First-principles data

At the HSE06+D3(BJ) level, an O vacancy near the interface of amorphous Al2O3 on SnO(001) (2.7 Å into the SnO from interface 1) (remark: one site in one model; one charge is only metastable; includes a wider rearrangement of the stack; a lower state of another sort isn't counted; this method missed its lab check) shows a transition level above valence band of SnO (+2/+1) of 1.09 eV and a transition level above valence band of SnO (+2/0) of 1.01 eV.